Calculations on an In atom (bonded to 5 O; 3.27 Å from the defect) at interstitial H (charge -1; as H on metal; nearest metals Ga at 1.6 Å, Ga at 2.1 Å, Zn at 3.3 Å, In at 3.3 Å and Ga at 3.3 Å) in glassy InGaZnO$_{4}$ with HSE06 on r2SCAN geometries (remark: such values missed their lab check, which had only other elements; a learned potential made the glass; usually not the lowest form at this charge) yield a ¹¹⁵In quadrupolar coupling constant C_Q of 298 MHz.